Computed values

r²SCAN, Reuss's bound at 300 K run on MgNi in Pm-3m finished: bulk modulus in the Reuss approximation at room temperature from the r2SCAN meta-GGA = 89.8 GPa
r²SCAN, Reuss's bound at 300 K run on hexagonal MgCu₃ in P6₃/mmc finished: bulk modulus in the Reuss approximation at room temperature from the r2SCAN meta-GGA = 98.5 GPa
r²SCAN, Reuss's bound at 300 K run on triclinic Mg₆ZnBe₅Si₆O₂₄ in P1 finished: bulk modulus in the Reuss approximation at room temperature from the r2SCAN meta-GGA = 137.7 GPa
r²SCAN, Reuss's bound at 300 K run on MnNiAl2 in P4/mmm finished: bulk modulus in the Reuss approximation at room temperature from the r2SCAN meta-GGA = 108.2 GPa